Task: estimate the r2SCAN+rVV10 result for the AlInSb$_2$ (100) surface (Pna2$_1$, No. 33).
Answer: surface energy σ 0.6 J/m²